hafnium zirconate (space group Pc), complex formed by Si on the Hf site and Si on the Hf site, an ordered alloy by HSE06 (remark: the host may rearrange around Si_Hf–Si_Hf(+2)) → binding energy of the complex (Si_Hf[+1] + Si_Hf[+1] -> (Si_Hf–Si_Hf)[+2], positive means attraction) 0.75 eV
InGaZnO4 (space group P2/m), Sn on Ga's site next to Sn on Ga's site, an ordered alloy by HSE06 → binding energy of the complex (Sn_Ga[+1] + Sn_Ga[+1] -> (Sn_Ga–Sn_Ga)[+2], positive means attraction) -0.44 eV